DFT results

nickel monosilicide, (100) film, ≈8-Å-thick layer by PBEsol -> density of states within about 0.2 eV of the Fermi level 0.583 states/eV per atom
rock-salt hafnium carbide (001) surface in Fm-3m, 9.2 Å thick layer by PBEsol -> density of states within about 0.2 eV of the Fermi level 0.161 states/eV per atom